BiPt2Pd8 (C2/m, #12) / r2SCAN / average Bader charge of Pd: -0.05 e / average Bader charge of Pt: -0.19 e / average Bader charge of Bi: 0.75 e
Au4Pd7Zr (P-1, #2) / r2SCAN / 4d-projected local density of states at the Fermi level per eV per zirconium atom: 0.46 / 4d-projected local density of states at the Fermi level per eV per palladium atom: 0.26 / 5d-projected local density of states at the Fermi level per eV per gold atom: 0.11